Crystal  Symmetry  System  Functional  Remark  ω_max(Γ) [1/cm]
rhombohedral CaTaN₂  R3̄m  -  r²SCAN  without LO-TO splitting  630
orthorhombic K₃AgCl₄  Cmmm  at the lattice parameters of K₃NaCl₄  GGA-PBEsol  without LO-TO splitting  176
Hg2AlBiO6  R3  -  r²SCAN  without LO-TO splitting  597
tetragonal BaAuIn₃  I4mm  -  PET-OMat-S (machine-learned potential)  without LO-TO splitting  134